Computed values

compound; space group; system; functional; theoretical band gap [eV]
Ru5Ir; P-62m; (10-10) surface, 4.0 Å film; r²SCAN; 0.00
Mg2Al2Se5; P-3m1; -; mTASK; 3.22